Na2TeF6 in No. 149 was studied in WC, where its bulk modulus equals 28 GPa.
Within GGA-PBEsol, Au2Pd3Sn2 in No. 12 is found to have a volume of 17.1 Å³ per atom.